Simulation summary

* Mg2CdSe2S (Cmc21): WC (remark: doubtful: it includes the strain energy of another functional's geometry) excess enthalpy over a mechanical mixture of Cmc21 Cd<sub>3</sub>Se<sub>2</sub>S and Cmc21 Mg<sub>3</sub>Se<sub>2</sub>S 8.818 meV atom⁻¹